The Oᵢ defect in corundum (Al₂O₃) (charge -1, spin 1/2, about C2 symmetry, nucleus: O with 4 Al at 1.82 to 1.99 Å, 2.16 Å from the atom with the most spin, mean of 2 alike) was studied in DD-PBE0 on HSE06 geometries (remark: this charge is never the stable one), where its isotropic ¹⁷O hyperfine constant A_iso equals -27.6 MHz, its b(¹⁷O) in A∥ = a + 2b equals -6.66 MHz, its ¹⁷O quadrupole coupling constant equals 2.15 MHz and its local spin population from Voronoi analysis equals 0.036 electrons.

The Cr_Si defect in alpha-quartz SiO₂ (space group P3₂21) (charge -1, spin 3/2, about C2 symmetry, nucleus: O with 2 Si at 1.60 to 1.63 Å, 3.62 Å from the atom with the most spin, mean of 2 alike) was studied in DD-PBE0 on HSE06 geometries, where its isotropic ¹⁷O hyperfine constant A_iso equals -0.54 MHz, its b(¹⁷O) in A∥ = a + 2b equals -0.23 MHz, its ¹⁷O quadrupole coupling constant equals -5.68 MHz and its local spin population from Voronoi analysis equals 0.001 electrons.